At the r2SCAN level, V7Si (I4/mmm) shows a number of electrons in occupied 3d states per V atom of 4.0, a centre of gravity of the occupied V 3d states with respect to the Fermi energy of -1.42 eV, a number of electrons in occupied 3p states per Si atom of 3.3 and a centre of gravity of the occupied Si 3p states with respect to the Fermi energy of -3.60 eV.

At the r2SCAN level, orthorhombic Ti$_3$CBi (Cmcm) shows a number of electrons in occupied 6p states per Bi atom of 3.7 and a centre of gravity of the occupied Bi 6p states with respect to the Fermi energy of -3.82 eV.

According to r2SCAN, EuMn2As2 (P-3m1) has a number of electrons in occupied 5d states per Eu atom of 1.6, a number of electrons in occupied 4f states per Eu atom of 6.9, a centre of gravity of the occupied Eu 4f states with respect to the Fermi energy of -0.33 eV, a number of electrons in occupied 3d states per Mn atom of 5.5, a centre of gravity of the occupied Mn 3d states with respect to the Fermi energy of -3.78 eV and a number of electrons in occupied 4s states per As atom of 1.6.

According to r2SCAN+rVV10, hexagonal SrCuSb (P$\bar{6}$m2) has a number of electrons in occupied 3d states per Cu atom of 9.8, a centre of gravity of the occupied Cu 3d states with respect to the Fermi energy of -3.11 eV, a number of electrons in occupied 5s states per Sb atom of 1.7, a centre of gravity of the occupied Sb 5s states with respect to the Fermi energy of -9.68 eV, a number of electrons in occupied 5p states per Sb atom of 4.6 and a centre of gravity of the occupied Sb 5p states with respect to the Fermi energy of -2.69 eV.

At the r2SCAN level, tetragonal Y$_2$Rh$_4$ZnGe$_3$ (P$\bar{4}$m2) shows a number of electrons in occupied 4s states per Ge atom of 1.4, a centre of gravity of the occupied Ge 4s states with respect to the Fermi energy of -9.52 eV, a number of electrons in occupied 4p states per Ge atom of 2.9 and a centre of gravity of the occupied Ge 4p states with respect to the Fermi energy of -3.74 eV.

At the r2SCAN+U level, monoclinic Cs$_3$Ba$_2$PuO$_6$ (C2/m) shows a number of electrons in occupied 5f states per Pu atom of 4.6, an occupied Pu 5f band center relative to the valence band maximum of -1.57 eV, a number of electrons in occupied 2p states per O atom of 5.1 and an occupied O 2p band center relative to the valence band maximum of -1.78 eV.

At the r2SCAN level, tetragonal V$_2$WRu$_3$ (P4/mmm) shows a number of electrons in occupied 3d states per V atom of 3.8, a centre of gravity of the occupied V 3d states with respect to the Fermi energy of -2.97 eV, a number of electrons in occupied 5d states per W atom of 4.8, a centre of gravity of the occupied W 5d states with respect to the Fermi energy of -2.94 eV, a number of electrons in occupied 4d states per Ru atom of 7.3 and a centre of gravity of the occupied Ru 4d states with respect to the Fermi energy of -3.45 eV.

According to r2SCAN, triclinic Ca$_2$As$_2$O$_7$ (P$\bar{1}$) has a number of electrons in occupied 4s states per As atom of 0.5, an occupied As 4s band center relative to the valence band maximum of -8.23 eV, a number of electrons in occupied 4p states per As atom of 1.2, an occupied As 4p band center relative to the valence band maximum of -4.47 eV, a number of electrons in occupied 2p states per O atom of 5.1 and an occupied O 2p band center relative to the valence band maximum of -2.09 eV.

According to r2SCAN, orthorhombic MnFeB$_2$ (Pmn2$_1$) has a number of electrons in occupied 3d states per Mn atom of 5.8, a centre of gravity of the occupied Mn 3d states with respect to the Fermi energy of -2.91 eV, a number of electrons in occupied 3d states per Fe atom of 6.7, a centre of gravity of the occupied Fe 3d states with respect to the Fermi energy of -3.22 eV, a number of electrons in occupied 2p states per B atom of 2.7 and a centre of gravity of the occupied B 2p states with respect to the Fermi energy of -5.64 eV.

At the r2SCAN level, tetragonal Sc$_5$PdIn$_4$ (P4/mmm) shows a number of electrons in occupied 3d states per Sc atom of 1.8, a centre of gravity of the occupied Sc 3d states with respect to the Fermi energy of -1.70 eV, a number of electrons in occupied 4d states per Pd atom of 9.3, a centre of gravity of the occupied Pd 4d states with respect to the Fermi energy of -3.84 eV, a number of electrons in occupied 5s states per In atom of 1.2 and a centre of gravity of the occupied In 5s states with respect to the Fermi energy of -5.91 eV.

At the r2SCAN level, tetragonal MgHfIr$_2$ (P4/mmm) shows a number of electrons in occupied 5d states per Hf atom of 3.0, a centre of gravity of the occupied Hf 5d states with respect to the Fermi energy of -3.79 eV, a number of electrons in occupied 5d states per Ir atom of 8.2 and a centre of gravity of the occupied Ir 5d states with respect to the Fermi energy of -3.26 eV.

At the r2SCAN level, monoclinic HfAg$_9$ (C2/m) shows a number of electrons in occupied 5d states per Hf atom of 3.2, a centre of gravity of the occupied Hf 5d states with respect to the Fermi energy of -2.52 eV, a number of electrons in occupied 4d states per Ag atom of 9.8 and a centre of gravity of the occupied Ag 4d states with respect to the Fermi energy of -4.96 eV.

According to r2SCAN+rVV10, Ba2Ca2Bi2O (I4/mmm) has a number of electrons in occupied 5p states per Ba atom of 6.0, an occupied Ba 5p band center relative to the valence band maximum of -13.49 eV, a number of electrons in occupied 6s states per Bi atom of 1.8, an occupied Bi 6s band center relative to the valence band maximum of -9.81 eV, a number of electrons in occupied 6p states per Bi atom of 4.9 and an occupied Bi 6p band center relative to the valence band maximum of -1.28 eV.

According to r2SCAN, monoclinic Be$_2$InO$_2$(PO$_4$) (C2/c) has a number of electrons in occupied 2p states per O atom of 5.0 and an occupied O 2p band center relative to the valence band maximum of -2.73 eV.

At the r2SCAN+rVV10 level, rhombohedral HgTaS$_2$ (R$\bar{3}$m) shows a number of electrons in occupied 5d states per Hg atom of 10, a centre of gravity of the occupied Hg 5d states with respect to the Fermi energy of -5.90 eV, a number of electrons in occupied 5d states per Ta atom of 3.8, a number of electrons in occupied 3p states per S atom of 4.5 and a centre of gravity of the occupied S 3p states with respect to the Fermi energy of -4.26 eV.

At the r2SCAN level, orthorhombic K$_2$HI$_2$O$_6$Cl (Pca2$_1$) shows a number of electrons in occupied 3p states per K atom of 6.0, an occupied K 3p band center relative to the valence band maximum of -11.16 eV, a number of electrons in occupied 1s states per H atom of 0.3, an occupied H 1s band center relative to the valence band maximum of -6.89 eV, a number of electrons in occupied 5p states per I atom of 2.3 and an occupied I 5p band center relative to the valence band maximum of -5.04 eV.

According to r2SCAN, orthorhombic Ag$_4$O$_2$N$_2$S (Pna2$_1$) has a number of electrons in occupied 3p states per S atom of 1.3 and an occupied S 3p band center relative to the valence band maximum of -7.77 eV.

According to r2SCAN, cubic Sc$_4$RhIn$_{12}$ (Im$\bar{3}$m) has a number of electrons in occupied 3d states per Sc atom of 1.9, a centre of gravity of the occupied Sc 3d states with respect to the Fermi energy of -1.63 eV, a number of electrons in occupied 4d states per Rh atom of 8.5, a centre of gravity of the occupied Rh 4d states with respect to the Fermi energy of -2.60 eV, a number of electrons in occupied 5s states per In atom of 1.1 and a centre of gravity of the occupied In 5s states with respect to the Fermi energy of -5.74 eV.

At the r2SCAN level, EuTiO3Cl (C2/m) shows a number of electrons in occupied 5d states per Eu atom of 1.2, an occupied Eu 5d band center relative to the valence band maximum of -2.74 eV, a number of electrons in occupied 4f states per Eu atom of 6.2, an occupied Eu 4f band center relative to the valence band maximum of -0.91 eV, a number of electrons in occupied 3d states per Ti atom of 1.9 and an occupied Ti 3d band center relative to the valence band maximum of -3.11 eV.

According to r2SCAN, hexagonal ScZnIn (P6$_3$/mmc) has a number of electrons in occupied 3d states per Sc atom of 2.0, a centre of gravity of the occupied Sc 3d states with respect to the Fermi energy of -1.57 eV, a number of electrons in occupied 3d states per Zn atom of 9.9, a centre of gravity of the occupied Zn 3d states with respect to the Fermi energy of -7.57 eV, a number of electrons in occupied 5s states per In atom of 1.3 and a centre of gravity of the occupied In 5s states with respect to the Fermi energy of -6.20 eV.

At the r2SCAN level, orthorhombic Ru$_5$Rh$_3$ (Pmm2) shows a number of electrons in occupied 4d states per Ru atom of 7.1, a centre of gravity of the occupied Ru 4d states with respect to the Fermi energy of -3.34 eV, a number of electrons in occupied 4d states per Rh atom of 8.1 and a centre of gravity of the occupied Rh 4d states with respect to the Fermi energy of -3.34 eV.

At the r2SCAN level, rhombohedral Cr$_3$Mn$_2$Ga$_2$ (R$\bar{3}$m) shows a number of electrons in occupied 4p states per Ga atom of 2.8 and a centre of gravity of the occupied Ga 4p states with respect to the Fermi energy of -3.51 eV.

According to r2SCAN, monoclinic TiCo$_2$Ni$_6$ (C2/m) has a number of electrons in occupied 3d states per Ti atom of 3.0, a centre of gravity of the occupied Ti 3d states with respect to the Fermi energy of -2.65 eV, a number of electrons in occupied 3d states per Co atom of 7.7, a centre of gravity of the occupied Co 3d states with respect to the Fermi energy of -2.72 eV, a number of electrons in occupied 3d states per Ni atom of 8.8 and a centre of gravity of the occupied Ni 3d states with respect to the Fermi energy of -2.34 eV.

According to r2SCAN+rVV10, monoclinic K$_2$CaZn$_2$Se$_4$ (C2/m) has a number of electrons in occupied 3p states per K atom of 6.0, an occupied K 3p band center relative to the valence band maximum of -13.62 eV, a number of electrons in occupied 3d states per Zn atom of 10, an occupied Zn 3d band center relative to the valence band maximum of -6.58 eV, a number of electrons in occupied 4p states per Se atom of 5.3 and an occupied Se 4p band center relative to the valence band maximum of -1.86 eV.

According to r2SCAN, tetragonal Ti$_8$RhPd$_3$ (P4/mmm) has a number of electrons in occupied 3d states per Ti atom of 2.9, a centre of gravity of the occupied Ti 3d states with respect to the Fermi energy of -1.58 eV, a number of electrons in occupied 4d states per Rh atom of 8.3, a centre of gravity of the occupied Rh 4d states with respect to the Fermi energy of -3.42 eV, a number of electrons in occupied 4d states per Pd atom of 9.2 and a centre of gravity of the occupied Pd 4d states with respect to the Fermi energy of -4.11 eV.

According to r2SCAN, monoclinic TlCuPSe$_3$ (P2$_1$/c) has a number of electrons in occupied 4p states per Se atom of 4.5 and an occupied Se 4p band center relative to the valence band maximum of -2.54 eV.

At the r2SCAN level, tetragonal ZrCu$_6$Si$_2$ (P4/mmm) shows a number of electrons in occupied 4d states per Zr atom of 3.3, a centre of gravity of the occupied Zr 4d states with respect to the Fermi energy of -2.70 eV, a number of electrons in occupied 3d states per Cu atom of 9.7, a centre of gravity of the occupied Cu 3d states with respect to the Fermi energy of -3.41 eV, a number of electrons in occupied 3p states per Si atom of 3.2 and a centre of gravity of the occupied Si 3p states with respect to the Fermi energy of -4.39 eV.

At the r2SCAN level, monoclinic Na$_3$Tl$_2$RuO$_6$ (C2/m) shows a number of electrons in occupied 2p states per O atom of 5.0 and a centre of gravity of the occupied O 2p states with respect to the Fermi energy of -4.11 eV.

At the r2SCAN level, orthorhombic Ni$_3$Pt$_4$Cu (Pmma) shows a number of electrons in occupied 3d states per Ni atom of 8.7, a centre of gravity of the occupied Ni 3d states with respect to the Fermi energy of -2.11 eV, a number of electrons in occupied 5d states per Pt atom of 9.0, a centre of gravity of the occupied Pt 5d states with respect to the Fermi energy of -3.59 eV, a number of electrons in occupied 3d states per Cu atom of 9.7 and a centre of gravity of the occupied Cu 3d states with respect to the Fermi energy of -2.60 eV.

At the r2SCAN+rVV10 level, rhombohedral Cs$_4$La$_3$CeTe$_8$ (R$\bar{3}$m) shows a number of electrons in occupied 4f states per Ce atom of 1.2, an occupied Ce 4f band center relative to the valence band maximum of -0.15 eV, a number of electrons in occupied 5s states per Te atom of 1.7, an occupied Te 5s band center relative to the valence band maximum of -10.46 eV, a number of electrons in occupied 5p states per Te atom of 4.8 and an occupied Te 5p band center relative to the valence band maximum of -1.92 eV.

According to r2SCAN, orthorhombic Fr$_2$SnO$_3$ (Cmcm) has a number of electrons in occupied 5s states per Sn atom of 0.7, an occupied Sn 5s band center relative to the valence band maximum of -5.38 eV, a number of electrons in occupied 5p states per Sn atom of 1.0, an occupied Sn 5p band center relative to the valence band maximum of -2.65 eV, a number of electrons in occupied 2p states per O atom of 5.1 and an occupied O 2p band center relative to the valence band maximum of -1.23 eV.

According to r2SCAN, SrBiO2I (Cmcm) has a number of electrons in occupied 6s states per Bi atom of 1.7, an occupied Bi 6s band center relative to the valence band maximum of -8.19 eV, a number of electrons in occupied 6p states per Bi atom of 1.5, an occupied Bi 6p band center relative to the valence band maximum of -3.10 eV, a number of electrons in occupied 2p states per O atom of 5.1 and an occupied O 2p band center relative to the valence band maximum of -2.03 eV.